According to BEEF-vdW, MgPb3S2Se2 (R-3m) (remark: doubtful: it includes the strain energy of another functional's geometry) has a heat of formation of -0.76 eV/atom.
According to PBEsol, ErMo5 (P4/mmm) has a heat of formation of 0.14 eV/atom.